Simulation summary

At the r²SCAN+rVV10 level, Cs<sub>2</sub>BaSnTe<sub>4</sub> (I-42m) shows a mass per unit volume of 5.04 g/cm3, an energy above the convex hull of competing phases of 29 meV per atom and a cohesive energy per atom of 3.32 eV per atom.
At the DFT (r2SCAN) level, beta-strontium imide shows a mass per unit volume of 4.05 g/cm3, an energy above the convex hull of competing phases of 26 meV per atom and a cohesive energy per atom of 3.77 eV per atom.
At the DFT (r2SCAN) level, TcO(SO4) (Pna21) shows a mass per unit volume of 3.75 g/cm3, an energy above the convex hull of competing phases of -46 meV per atom and a cohesive energy per atom of 4.79 eV per atom.
At the r²SCAN+rVV10 level, niobium triiodide (P6<sub>3</sub>/mcm) shows a mass per unit volume of 5.41 g/cm3, an energy above the convex hull of competing phases of 51 meV per atom, a cohesive energy per atom of 3.36 eV per atom and a density of states at the Fermi level of 0.62 per eV per atom.
At the DFT (r2SCAN) level, Li<sub>4</sub>TaO<sub>4</sub>F (C2/m) shows a mass per unit volume of 5.33 g/cm3, an energy above the convex hull of competing phases of 52 meV per atom and a cohesive energy per atom of 5.40 eV per atom.
At the r²SCAN+rVV10 level, CsAg3Se2 (C2/m) shows a mass per unit volume of 6.65 g/cm3, an energy above the convex hull of competing phases of -20 meV per atom and a cohesive energy per atom of 3.15 eV per atom.
At the DFT (r2SCAN) level, NiAuIn<sub>2</sub> (P-3m1) shows a mass per unit volume of 10.24 g/cm3, an energy above the convex hull of competing phases of 22 meV per atom, a cohesive energy per atom of 3.44 eV per atom and a density of states at the Fermi level of 0.40 per eV per atom.
According to DFT (PBE), iron sesquioxide (Imm2) has a mass per unit volume of 3.32 g/cm3, an energy above the convex hull of competing phases of 8 meV per atom and a cohesive energy per atom of 5.11 eV per atom. When Fe2O3 (hexagonal, R-3c) is measured, the density is 5.24 g/cm³. When Fe2O3 (rhombohedral, R-3c) is measured, the cohesive energy is 4.97 eV per atom (atomization enthalpy at 298 K, thermochemical cycle).
According to DFT (r2SCAN), W4Fe11Al5 (I4/m) has a mass per unit volume of 9.67 g/cm3, a cohesive energy per atom of 5.14 eV per atom and a density of states at the Fermi level of 0.65 per eV per atom.
At the r²SCAN+U level, Cs<sub>4</sub>Cr<sub>3</sub>Cl<sub>12</sub> (Cm) shows a mass per unit volume of 3.41 g/cm3 and an energy above the convex hull of competing phases of 25 meV per atom.
According to r²SCAN+U, Cr<sub>3</sub>MoO<sub>8</sub> (P2) has a mass per unit volume of 5.26 g/cm3 and an energy above the convex hull of competing phases of 20 meV per atom.
According to DFT (r2SCAN), FrCuF<sub>3</sub> (C2/c) has a mass per unit volume of 6.01 g/cm3 and an energy above the convex hull of competing phases of 5 meV per atom.